{"compound": "Sc-Hf-Sn compound ScHf₂Sn", "space_group": "Cmcm", "system": "element: Sc", "method": "r2SCAN, harmonic", "1D u_rms(Sc) at 298 K (r2SCAN) [Å]": 0.088}